Calculated properties

Task: estimate the SCAN result for Mg2YSi2 (P4/mmm).
Answer: calculated band gap 0.00 eV

Task: estimate the HSE06 result for Ta5Al (Cmmm).
Answer: min. optical phonon freq. at Γ (imag. as negative) 68.61 1/cm

Q: What does PBEsol give for the Pd-In compound Pd2In3 (#164) (+1% [11-20] uniaxial strain) (remark: doubtful: the k-mesh, or the interpolation on it, may be too coarse; without LO-TO splitting)?
A: The highest-frequency Γ mode without LO–TO splitting is 181 1/cm.

Task: estimate the PBEsol result for the Mg-La-Y compound MgLa2Y (#99).
Answer: bulk elastic modulus 34 GPa

Task: estimate the vdW-DF2 result for Si5C (P3m1).
Answer: calculated band gap 0.00 eV

Q: What does LDA give for TaMoSi2 (tantalum molybdenum silicide) (#25)?
A: The density of states within about 0.2 eV of the Fermi energy is 0.536 states/eV per atom and the mean Fermi speed is 4.822 10⁵ m/s.

Q: What does r2SCAN give for Al4PAs3 (Pmm2)?
A: The longest As–X distance (X = first-shell neighbor) is 2.463 Å.

Task: estimate the PBEsol result for B5N2As3 (#160).
Answer: density of states within about 0.2 eV of the Fermi energy 0.040 states/eV per atom